Within DFT (PBEsol), the band of the rock of CH3 bonded to C (mixed with the twist of CH2 bonded to C and Zn; the lower in wavenumber of 2 such; 2 modes per cell) at the reacting site before the step O-H* + O-ZnEt* → (O)2Zn* + C2H6 (earlier: ZnEt2 binds at O-H and loses Et as C2H6) on amorphous InGaZnO4 with 6.9 OH per nm² (1.2 nm² cell) (remark: not checked against measurements; one small patch, and a learned potential made the glass) is found to have an integrated IR absorption intensity per cell, polarised along the surface normal of 1.2 km/mol.
A complex of Hf-site Nb and a H interstitial defect in monoclinic HfO₂ (N↑ − N↓ equivalent to 0 μB at q = 0 and 1 μB at q = -1) was studied in HSE06 hybrid DFT (remark: such values missed their lab check), where its ΔE_rel at q = 0, initial geometry q = -1 equals 0.92 eV, its Huang-Rhys parameter for charge state 0, from the relaxed geometry of charge state -1 equals 18, its 1D effective phonon energy ħΩ, charge 0, 0/-1 CCD equals 43 meV, its ΔE_rel at q = -1, initial geometry q = 0 equals 0.91 eV, its Huang-Rhys parameter for charge state -1, from the relaxed geometry of charge state 0 equals 19 and its 1D effective phonon energy ħΩ, charge -1, 0/-1 CCD equals 42 meV.